DFT results

Ag2Cd4InGaSe8 in Amm2 | AM05 (remark: doubtful: it includes the strain energy of another functional's geometry) | energy of mixing from AgCd2GaSe4 and AgCd2InSe4 in the I-42m structure: 2.638 meV/atom